Computed values

| Compound | Space group | System | Theory | Remark | Result |
|---|---|---|---|---|---|
| C | Fd-3m | interstitial N, neutral, 1 unpaired electron | r2SCAN meta-GGA | - | N self-force constant along the softest principal axis 11.4 eV/Å²; on-site IFC of N (intermediate axis) 69.8 eV/Å²; largest eigenvalue of the on-site force-constant matrix of N 108 eV/Å² |
| zinc-blende InP | F-43m | N on P's site, neutral | DFT (PBEsol) | - | N self-force constant (same in all directions) 10.4 eV/Å² |
| sapphire (Al2O3) | - | N dopant on an O site, neutral charge state with 1 unpaired electron | r2SCAN meta-GGA | - | N self-force constant along the softest principal axis 10.9 eV/Å²; on-site IFC of N (intermediate axis) 19.3 eV/Å²; largest eigenvalue of the on-site force-constant matrix of N 25.9 eV/Å² |
| diamond cubic Si | Fd-3m | N interstitial, neutral charge state with 1 unpaired electron | DFT (PBEsol) | from a small supercell, whose images affect the defect strongly | N self-force constant along the softest principal axis 3.0 eV/Å²; on-site IFC of N (intermediate axis) 23.2 eV/Å²; largest eigenvalue of the on-site force-constant matrix of N 31.0 eV/Å² |
| zinc blende GeSi | F-43m | N dopant on a Ge site, ordered structural model, charge-neutral, 1 unpaired e⁻, nitrogen displaced from the site on relaxation | r2SCAN meta-GGA | - | N self-force constant along the softest principal axis 5.0 eV/Å²; on-site IFC of N (intermediate axis) 17.4 eV/Å²; largest eigenvalue of the on-site force-constant matrix of N 17.4 eV/Å² |
| ZnInGaO4 | R3m | N on O's site, ordered model, (3 Ga + 1 Zn)-coordinated O site, charge -1 | HSE06 hybrid DFT | its small supercell probably lowers the symmetry | N self-force constant along the softest principal axis 7.2 eV/Å²; on-site IFC of N (intermediate axis) 27.5 eV/Å²; largest eigenvalue of the on-site force-constant matrix of N 27.6 eV/Å² |
| baddeleyite (ZrO2) | - | N dopant on an O site, threefold-coordinated O site, -1 charge state | DFT (PBEsol) | - | N self-force constant along the softest principal axis 4.2 eV/Å²; on-site IFC of N (intermediate axis) 17.1 eV/Å²; largest eigenvalue of the on-site force-constant matrix of N 31.9 eV/Å² |
| zinc blende InAs | - | N dopant on an As site, electrically neutral | DFT (PBEsol) | the host's gap nearly or wholly closes in this functional | N self-force constant (same in all directions) 9.8 eV/Å² |